Sr4Pd3Ag (Pmm2, No. 25) by DFT-r2SCAN => free-carrier plasma energy without interband screening 3.48 eV, smallest principal value of unscreened ħω_p 3.13 eV, lowest-energy plasmon 6.29 eV, −ε′/ε″ (633 nm) 0.16, percentage of solar radiation absorbed by an opaque slab 49 %, visible transmittance T_vis at a film thickness of 10 nm 39 %
Mg6RhPd5 (Cmmm, No. 65) by DFT-r2SCAN => imaginary part of the interband dielectric function at 0.5 eV 75, imaginary part of the interband dielectric function at 0.75 eV 33, imaginary part of the interband dielectric function at 1 eV 21, imaginary part of the interband dielectric function at 1.25 eV 17, imaginary part of the interband dielectric function at 1.5 eV 15, imaginary part of the interband dielectric function at 2 eV 13
La2Ir3AuSn4 (P-4m2, No. 115), 193Ir Mössbauer spectrum by DFT-r2SCAN => average Mössbauer isomer shift (IS) referenced to iridium metal -0.07 mm/s
Fr2MoOF5 (I4mm, No. 107) by r²SCAN+U => mean Bader effective charge Q_B of Fr 0.96 e, mean Bader effective charge Q_B of Mo 2.79 e, mean Bader effective charge Q_B of O -0.94 e, mean Bader effective charge Q_B of F -0.75 e